DFT results

When Ca₃AlP₃ [Cmce] is calculated with r2SCAN meta-GGA, the volume is 23.4 Å³ per atom.